Computed values

Pb₃Bi₂Sb₄Te₁₂, isolated sheet by PBEsol -> CBM depth below vacuum 4.36 eV
AlAs, film, in (110) orientation,, thickness ~14 Å, P replacing the outermost As atoms by revPBE+D3 -> CBM depth below vacuum 4.38 eV
GeAsSe (space group Pnna), isolated sheet, 3 layers thick by LDA -> CBM depth below vacuum 4.30 eV
Pb₄S₂SeTe (space group R3m), (112̄0) surface, d_slab = 6.6 Å by r2SCAN0 -> CBM depth below vacuum 3.48 eV
chalcopyrite AgGaS2 (space group I-42d), (110) surface, 12.0 Å film by rSCAN -> CBM depth below vacuum 4.26 eV
Sr₃P₄ (space group Fdd2), (010) surface, d_slab = 4.3 Å by r2SCAN -> CBM depth below vacuum 1.67 eV
GeBi₂Te₄ (space group R3̄m), isolated sheet, 2 layers thick by rVV10 -> CBM depth below vacuum 4.46 eV
CdGeI₄ (space group Pm), isolated sheet, 3 layers thick by HSE06@PBE -> CBM depth below vacuum 3.65 eV